## AuGaLa (No. 44)
DFT (PBEsol) results
volume: 22 Å³ per atom

## AuBiCsK (No. 40)
HSE06 hybrid DFT results
bulk modulus: 13 GPa